When bis(ethylcyclopentadienyl)ruthenium adsorbed on a full inhibitor layer of butyl(dimethylamino)dimethylsilane (bound by SiMe2(nBu)(NMe2) → SiC8H20N* + ½ H2; 1.9 per nm²) on bare ruthenium(0001) (10 Pa gas pressure, 1.57 nm² cell) is calculated with transition-state theory on optB88-vdW//r²SCAN+rVV10 (remark: not checked against measurements; with estimated vibrations), the log10 θ_mol,eq (fractional, non-reactive) at 250 °C is -4.6.
We ran ωB97M-V//r²SCAN+rVV10 on the reaction C5H10F3OSi* + H* → C5H11F3OSi at a full inhibitor layer of (dimethylamino)dimethyl(3,3,3-trifluoropropyl)silane (bound by SiMe2(C2H4CF3)(NMe2) + H* → SiC5H10F3* + C2H7N; 1.7 per nm²) on amorphous HfO₂ surface bearing 6.7 OH groups per nm² (in-plane cell area 1.19 nm²) (remark: r2SCAN+rVV10 missed its lab check on layers' densities and losses; one patch of a glass that a learned potential made) and found that its activation energy is 0.93 eV, its reaction energy before product desorption is 0.83 eV, its ΔE_r (gaseous product desorbed) is 2.57 eV and its desorption energy of the gaseous by-product is 1.74 eV.
When the reaction Co(iPr-amd)2 → C16H33CoN4* + H* (by C-H scission; Co(iPr-amd)2 = bis(N,N'-diisopropylacetamidinato)cobalt) on bare copper(111) (10 Pa gas pressure, 1.48 nm² cell) is calculated with transition-state theory on optB88-vdW//r²SCAN+rVV10 (remark: r2SCAN+rVV10 missed its lab check on sticking probabilities; a lower, reacted state exists; assumes that the H is carried off; the adsorbed molecule has a nearly broken bond), the log₁₀ of the net reaction rate per surface site (s⁻¹) at 150 °C, side reactions ignored is 3.6, the log₁₀ of the net reaction rate per surface site (s⁻¹) at 250 °C, side reactions ignored is 4.0, the log₁₀ of the net reaction rate per surface site (s⁻¹) at 350 °C, side reactions ignored is 3.0 and the log₁₀ of the net reaction rate per surface site (s⁻¹) at 450 °C, side reactions ignored is 1.8.
We ran r²SCAN+rVV10 on the reaction [C5H14NSi]* + Y(MeCp)3 → MeCp* + [C5H14NSi]Y(MeCp)2* (Y(MeCp)3 = tris(methylcyclopentadienyl)yttrium) at a full inhibitor layer of (dimethylamino)trimethylsilane (bound by SiMe3(NMe2) → SiC5H14N* + ½ H2; 2.0 per nm²) on bare tungsten(110) (in-plane cell area 1.48 nm²) (remark: not checked against measurements; from a constrained structure, not a true saddle) and found that its E_TS relative to the separated reactants is 1.09 eV and its surface reaction barrier starting from the adsorbed state is 1.86 eV.